Calculations on hydrogen interstitial in melt-quenched amorphous InGaZnO4 (270 K/ps) (charge +1, hydroxyl O bonded to Zn at 2.11 Å and In at 2.20 and 2.24 Å, next O at 2.59 Å from H) with DFT (r2SCAN) (remark: a learned potential made the glass; this method's wavenumbers just missed their lab check) yield a harmonic ν(O-H) of 3766 cm^-1, an O–H bond distance of 0.965 angstrom and a H Bader charge of 0.59 e. Calculations on gaseous Al(NiPr2) (name: (diisopropylamido)aluminium) with ωB97M-V//ωB97X-D3(BJ) (remark: not checked against measurements) yield an IE_ad of 7.47 eV. With CCSD(T) with measured sublimation enthalpies, we obtain for the reaction Ir(EtCp)(chd)(g) + 9/4 (CH3)3CNH2(g) → Ir(s) + 79/8 C2H4(g) + 9/4 HCN(g) (chd: 1,3-cyclohexadiene) an enthalpy of reaction at 298 K of 9.37 eV. Calculations on F adlayer on the Si-terminated C54 TiSi2(111) surface (cell cross-section 1.36 nm^2) with rev-vdW-DF2 (remark: not checked against measurements; the surface itself rearranges; at best metastable in rev-vdW-DF2; lies above a mixture of thinner and denser layers in rev-vdW-DF2; may be far too high, as forms that rebuild the surface were set aside) yield an E_f per adsorbate at 13.2 nm⁻² (average, referenced to F2(g)) of -3.89 eV. With ωB97X-D3(BJ), we obtain for gaseous Mg(NH2)(OtBu) (name: amido(tert-butoxo)magnesium) a Hirshfeld charge of the magnesium atom of 0.74 e, an amido ligand charge (Hirshfeld) of -0.35 e and a Hirshfeld (stockholder) charge of the t-butoxy moiety of -0.39 e. Calculations on the reaction (CH3)3CN* → CH3C(CH3)N* + CH3* on Si-terminated hexagonal MoSi2(10-11) with rev-vdW-DF2 (remark: this method missed its lab check) yield an Ea from the adsorbed reactant of 2.04 eV. Calculations on an O atom (bonded to 2 In and 1 Ga at 1.91 to 2.09 Å) in non-crystalline In–Ga–Zn oxide with [In]:[Ga]:[Zn] = 2:1:1 (undefected host, quenched structure no. 1) with HSE06 on r²SCAN geometries (remark: such values missed their lab check; a learned potential made the glass) yield a ¹⁷O QCC (C_Q) of 4.61 MHz. Calculations on tris(dimethylamino)(methyl)silane adsorbed on amorphous Al2O3 surface bearing 7.2 OH groups per nm² (simulation cell cross-section 1.11 nm²) with ωB97M-V//r²SCAN+rVV10 (remark: not checked against measurements; one patch of a glass that a learned potential made; the slab has a lower form) yield a molecular adsorption energy (negative if bound) of -1.31 eV. With r²SCAN-D4//ωB97X-D3(BJ), we obtain for ion-pair production in the gas phase (e + BiCl3 → BiCl2⁺ + Cl⁻ + e) (remark: not checked against measurements) a thermochemical threshold at 0 K of 7.91 eV. Calculations on CHCHC* → CHC* + CH* on Mo(321) with harmonic transition-state theory on RPBE//rev-vdW-DF2 yield a log10 kf(200 °C) in s⁻¹ of 2.0, a log10 kf(300 °C) in s⁻¹ of 3.9, a log10 kf(400 °C) in s⁻¹ of 5.4 and a log10 of the reverse rate constant in s⁻¹ at 300 °C, per site at unit coverages of 1.4. With scalar-relativistic r²SCAN, we obtain for the neon–zinc neutral-atom pair in isolation (lowest-lying state found, unrestricted orbitals) a difference between the numbers of majority- and minority-spin electrons at 0.45 Å of 0.00, a difference between the numbers of majority- and minority-spin electrons at 0.5 Å of 0.00, a difference between the numbers of majority- and minority-spin electrons at 0.6 Å of 2, a difference between the numbers of majority- and minority-spin electrons at 0.7 Å of 2, a difference between the numbers of majority- and minority-spin electrons at 0.8 Å of 2 and a difference between the numbers of majority- and minority-spin electrons at 0.9 Å of 0.00. With RPBE//rev-vdW-DF2, we obtain for cyclo[C(CH2CH3)CH(O)CHCHCHCH]* → cyclo[C(CH2CH2)CH(O)CHCHCHCH]* + H* on Ru(10-15) (remark: not checked against measurements) a reaction energy for separately adsorbed reactants and products of -0.24 eV.